Simulation summary

The Li_i defect in cadmoselite (CdSe) was studied in the study of a defect (r2SCAN, against HSE06's band edges), where its ΔE_f of the defect at midgap under optimal growth conditions for its formation equals -0.15 eV and its midgap interstitial formation energy E_form relative to the elemental phase equals -1.53 eV.
The (130) surface plane of Zr3S (zirconium sulfide) (space group Cmcm) was studied in r2SCAN+rVV10, where its work function φ equals 3.8 eV.
The (001) surface of Ti6C3O2 (space group C2/m) was studied in the study of adsorption in the RPA (on RPBE's orbitals and structures), where its RPA energy of atop CO relative to its most stable non-atop site equals 0.22 eV.
Within DD-RSH-CAM with spin-orbit coupling, Cd2ZnTe3 (space group Cc) is found to have a calculated band gap of 1.8 eV.